Simulation summary

RPBE//rev-vdW-DF2 predicts that HfHCpCl2 adsorbed on Hf/N-terminated HfN(100) (remark: the same calculation in rev-vdW-DF2 missed its lab check) has a formation energy (reference phases: Hf(s), CH4(g), HCl(g), H2(g)) of 0.77 eV.
rev-vdW-DF2 on r²SCAN+rVV10 geometries gives the reaction S-S + HBr → S-Br + H-S of one molecule with one S-S bond in GeS2 glass (at one 2.05 Å bond picked for a low transition state, with the attacked S bonded to 1 S and 1 Ge, and the leaving S to 1 S and 1 Ge at an angle of 101° to the bond) (remark: barely checked against measurements; a learned potential made the glass; other bonds change too; probably about 0.2 eV too low, to judge by coupled cluster on molecules; the highest of 2 saddles) a relative TS energy ΔETS (w.r.t. the gas-phase reactant and guest-free glass) of 0.46 eV and an activation energy Ea from the lowest-energy pre-reaction state at the bond of 0.94 eV.
LAK on r²SCAN geometries gives an O atom (bonded to 1 In and 3 Zn at 1.97 to 2.17 Å) in In-Zn-O in the amorphous phase (In:Zn at. ratio 1:3) (defect-free, quenched sample 7) (remark: such values missed their lab check; a learned potential made the glass) an electric quadrupole coupling constant C_Q of the O-17 nucleus of -3.62 MHz.
ωB97X-D3(BJ) gives the association complex formed by AlF3 and BBr3 in the gas phase before they exchange ligands to yield AlBrF2 and BBr2F (singlet) an interatomic distance R(Al-F) for the bond cleaved during the reaction of 1.65 angstrom, a bond order (Mayer) of the Al–F bond broken on going from reactants to products of 1.08, an interatomic distance R(B-Br) for the bond cleaved during the reaction of 1.94 angstrom, a bond order (Mayer) of the B–Br bond broken on going from reactants to products of 1.16, an Al–Br separation for the bond created by the reaction of 2.58 angstrom and an Al-Br Mayer bond order (bond formed by the reaction) of 0.41.
HSE06 ΔSCF on r²SCAN+rVV10 geometries predicts that a C atom (bonded to 2 O) of intact adsorbed CO2 on HfO2 (amorphous, 6.7 surface F per nm²) (coverage 0.84 per nm²) (remark: its lab check passed, but had no case like this; one small patch, and a learned potential made the glass; the surface is metastable, as it has a lower form; a bond of the surface opens; less sure, as electrons probably drifted into a level that the hole pulls down) has a C 1s BE (vs. E_vac of the adsorbate-free surface, one-point calibration to experiment) of 297.54 eV.
ωB97M-V//r²SCAN+rVV10 predicts that the reaction Hf(N2H4)* + N2H4(g) → Hf(N2H4)2* at a top Hf atom (originally bonded to 6 F) on HfF4 (100) (1.52 nm² cell) (remark: not checked against measurements) has a ligand uptake energy (negative = exothermic) of -1.39 eV.
DFT-r2SCAN predicts that a H interstitial (H(i)) in Ti3SiC2 (P6_3/mmc) (another low site, H next to 3 Ti and 3 Si and 1 C, 2.03 Å from the nearest ideal Si site) has a QTAIM atomic charge q(H) of -0.48 e and a H Bader volume of 4.5 Å^3.
optB86b-vdW on r²SCAN geometries predicts that Sc on Ta's site in Ta4N3 (I4/mmm) (vacancy-ordered rock-salt structure, the lowest of the inequivalent sites) (remark: not checked against measurements) has a heat of solution of scandium (references: bulk Sc and bulk Ta) of -1.92 eV.
HSE06 + transition-state theory with r²SCAN prefactors predicts that interstitial hydrogen in amorphous indium tungsten zinc oxide (In:W:Zn = 3:1:2) (155-atom sample no. 2) (remark: a learned potential made the glass; the activation energy is too high, to judge by measurements on In-Ga-Zn oxides) has a log10 D (cm²/s) at 100 °C, EF at the CBM, with trapping in charge state -1 of -21.5, a log10 D (cm²/s) at 200 °C, EF at the CBM, with trapping in charge state -1 of -17.1, a log10 D (cm²/s) at 300 °C, EF at the CBM, with trapping in charge state -1 of -14.1 and a log10 D (cm²/s) at 400 °C, EF at the CBM, with trapping in charge state -1 of -12.1.
PBEsol ΔSCF on r²SCAN+rVV10 geometries predicts that a C atom (bonded to 2 H, C and Ga; C-C 1.53 Å, C-Ga 2.06 Å) of intact adsorbed GaEt3 on bare GaAs(110) (coverage 0.74 per nm²) (remark: not checked against measurements; at best metastable, as a reacted form is lower) has a C 1s chemical shift relative to C bonded to 2 H, C and Ga in gas-phase Ga(C2H5)3 of -1.15 eV.
optB88-vdW//rev-vdW-DF2 gives the AlH2(acac) adsorbate on the aluminum-terminated Ni2Al3 (10-11) surface (acac: acetylacetonate) (remark: the same calculation in rev-vdW-DF2 missed its lab check on binding energies; a bond is so stretched that an adsorbate may be little more than its pieces) a harmonic Gibbs free energy of adsorption at 10 Pa and 200 °C of -1.58 eV, a harmonic Gibbs free energy of adsorption at 10 Pa and 300 °C of -1.25 eV and a harmonic Gibbs free energy of adsorption at 10 Pa and 400 °C of -0.93 eV.
LAK on r²SCAN geometries predicts that an O atom (bonded to 1 In, 1 Ga and 1 Zn; 3.48 Å from the defect) at an O vacancy with one H 3.6 Å away (charge -1; as H on metal; the missing O was bonded to 2 In and 1 Zn; the metals nearest to the vacant site are Zn at 1.4 Å, Ga at 1.5 Å, In at 2.4 Å, Zn at 2.9 Å and Zn at 3.5 Å) in amorphous InGaZnO4 (cooled at 3 K/ps) (remark: such values missed their lab check; a learned potential made the glass; metals trap two of the electrons, and in HSE06 such forms are almost never as stable as charge +1) has an electric quadrupole coupling constant C_Q of the O-17 nucleus of 4.71 MHz.
r²SCAN-D4/SMD//B3LYP-D4 gives the aqueous cleavage of the Si-O bond of SiF3-OSi(OH)3 (a cluster model of SiO2) by H3PO4 (no further explicit waters, etchant at 1 mol/L, associative path) (remark: this method missed its lab check; the change with temperature is unreliable) a log10 of the Eyring rate constant per bond (s⁻¹) at 80 °C and 1 M etchant of 3.2 and a log10 of the Eyring rate constant per bond (s⁻¹) at 160 °C and 1 M etchant of 3.2.
r²SCAN with half a core hole predicts that an O atom (neighbours Ga at 1.96 Å (which has 5 O), Zn at 1.98 Å (4 O), In at 2.07 Å (5 O), In at 2.48 Å (6 O)) in a-InGaZnO (In:Ga:Zn = 2:3:1) (defect-free, quenched sample 2, 1 eV broadening, energy scale calibrated to ZnO's measured peak) (remark: not checked against measurements; a learned potential made the glass) has an O K-edge σ_abs at peak 1 of 3 of 1.00 Mb, an O K-edge XAS peak cross-section (peak 2 of 3) of 0.93 Mb and an O K-edge NEXAFS cross section at the 3rd of 3 maxima of 0.53 Mb.
rev-vdW-DF2 with HSE06 band edges predicts that a K interstitial (K(i)) in zinc blende ZnTe (with the pure elements as reservoirs) (remark: a lower state may be missing; not checked against measurements) has a midgap formation energy of 0.88 eV and a ground-state defect charge for EF − EV = Eg/2 of 1 e.
r²SCAN+rVV10//rev-vdW-DF2 gives the reaction SiH3Cl* → SiH3* + Cl* on Co/Si-terminated CoSi(100) precovered with 3.4 CO per nm² (1.17 nm² cell) (remark: not checked against measurements; it may split as it lands; the slab's lower magnetic state isn't used) a reaction energy with each species adsorbed separately of -0.22 eV.
DFT-r2SCAN predicts that the 13 non-hydroxyl O atoms (those within 4 Å of the defect) at interstitial H (charge -1; as a hydroxyl; nearest metals Zn at 2.4 Å, Zn at 2.4 Å, Zn at 2.4 Å, Ga at 2.6 Å and In at 2.7 Å) in amorphous In-Ga-Zn oxide (In:Ga:Zn = 5:1:6) (remark: not checked against measurements; a learned potential made the glass; it may ionize in a larger cell; metals trap two of the electrons, and in HSE06 such forms are almost never as stable as charge +1; includes a lasting rearrangement of the glass; without the cell's charged background, about 0.2 eV higher per unit of positive charge) has a site-averaged initial-state O 1s CLBE shift relative to the same sites without the defect of -0.02 eV.
optB88-vdW on rev-vdW-DF2 geometries gives an ordered monolayer of the carboxylic acid C12H25NO2 (R-COOH → RCOO* + ½ H2, R = 11-aminoundecyl) on bare Ni(111) (3.85 molecules per nm², 1 per cell) (remark: not checked against measurements; noisy by about 0.05 eV) a work function Φ of the uncoated substrate of 5.39 eV.
r²SCAN+rVV10//rev-vdW-DF2 gives the reaction Pt(acac)2(g) → Pt(s) + 9/2 C(s) + 2 CO2(g) + 7/2 CH4(g) (acac: acetylacetonate) (remark: this method missed its lab check, putting depositions too far uphill) a reaction energy from total electronic energies of -3.88 eV, a thermodynamic driving force as ΔG of reaction at 200 °C, each gas at 1 bar of -6.97 eV, a thermodynamic driving force as ΔG of reaction at 300 °C, each gas at 1 bar of -7.55 eV and a thermodynamic driving force as ΔG of reaction at 400 °C, each gas at 1 bar of -8.11 eV.
DD-r²SCAN predicts that La-site Sb (Sb(La)) in hexagonal La2O3 (P-3m1) (net spin 1 μB at charge -1 and 0 μB at charge -2, in a metastable form at charge -1) (remark: one charge is never the lowest (negative U); the host also self-traps holes; such barriers missed their lab check, and real ones can be far lower) has a nonradiative hole capture barrier in the Marcus approximation, charge state -2 before capture of 1.62 eV.
r²SCAN+rVV10//rev-vdW-DF2 gives the decomposition of SiBr2I2* into SiBrI2* and Br* over the Mo/Si-terminated (110) facet of MoSi2 in its tetragonal phase (remark: not checked against measurements) a reaction energy with each species adsorbed separately of -0.82 eV.
LAK on r²SCAN geometries predicts that a Zn atom (bonded to 4 O; 3.54 Å from the defect) at an O vacancy (charge 0; the missing O was bonded to 2 Ga and 1 Zn; nearest metals Ga at 1.6 Å, Zn at 1.8 Å, Ga at 2.3 Å, Ga at 2.5 Å and Zn at 3.4 Å) in Ga-Zn-O in the amorphous phase (Ga:Zn at. ratio 2:1) (remark: such values missed their lab check; a learned potential made the glass) has a ⁶⁷Zn quadrupolar coupling constant C_Q of 11.8 MHz.
DD-r²SCAN predicts that a complex of Si-site vanadium and a H interstitial in 4H-SiC (in its lowest form at each charge) (remark: not checked against measurements) has a lowest eigenvalue of the elastic dipole tensor in charge state +1, with the Fermi level at the VBM (positive for lattice expansion) of 4.2 eV, an elastic dipole P_mid (intermediate eigenvalue, positive for outward expansion of the crystal), charge +1, EF = VBM of 13.5 eV and a largest eigenvalue of the defect force-dipole tensor at charge +1, with the Fermi level at the valence band edge (positive when the defect expands the lattice) of 14.2 eV.
optB88-vdW//rev-vdW-DF2 predicts that Si3H8 on Si-terminated MnP-type RhSi(011) (cell axes b < a < c) pre-covered with 12.6 Si/nm² (1.58 nm² cell) (remark: the same calculation in rev-vdW-DF2 missed its lab check on clean surfaces; the search may have missed a lower arrangement of the layer) has an energy of adsorption (negative = exothermic) of -0.69 eV.